DFT results

DFT (r2SCAN) gives rhombohedral B1 In1 P2 (R3m) (-1% (0001) biaxial strain) (remark: doubtful: so small a gap may close between the k-points) a calculated VBM–CBM gap of 0.05 eV. DFT-PBE gives orthorhombic Ag3 Al8 Cu1 (C222) (-1.6% (001) biaxial strain) a mean in-plane stress σ_∥ (positive = tensile) of -2.628 GPa. DFT (LDA) predicts that tetragonal Li1 O2 Sb1 (P4mm) has a mean atomic volume of 13.8 Å^3/atom. DFT (LDA) predicts that tetragonal Bi1 Nb1 (I4_1md) (-0.8% (001) biaxial strain) has a calculated VBM–CBM gap of 0.00 eV. rev-vdW-DF2 gives orthorhombic H1 O2 Sc1 (Cmc2_1) (under 4 GPa pressure) (remark: without LO-TO splitting) a maximum zone-center phonon frequency (no LO-TO splitting) of 2900 cm-1. DFT (LDA) gives orthorhombic Ge2 Ir1 Pt1 (Pmc2_1) a DOS within ~0.2 eV of E_F of 0.162 states/eV per atom. MACE-MPA-0 (machine-learned potential) gives orthorhombic Cd1 Mg1 O6 Sn2 (Pmn2_1) (-1.5% (001) biaxial strain) an E_strain of 5.008 meV atom⁻¹ and a mean in-plane stress σ_∥ (positive = tensile) of -4.598 GPa. DFT-PBEsol predicts that D022 TaAl3 (I4/mmm) (remark: without LO-TO splitting) has a maximum zone-center phonon frequency (no LO-TO splitting) of 360 cm-1.